near-interface V_O in a SiO$_{2}$/Si$_{3}$N$_{4}$ stack, interface 1, depth 2.7 Å into a-SiO$_{2}$, 2 silicon neighbors | DFT-HSE06 (remark: one site in one model; this method missed its lab check; includes rebonding) | vertical charge transition level above the VBM of amorphous Si$_{3}$N$_{4}$ (charge -1 → 0) 2.14 eV | E(q = 0, geometry of q = -1) − E(q = 0, relaxed geometry) 1.62 eV | total mass-weighted displacement, 0/-1 8.8 amu^½ Å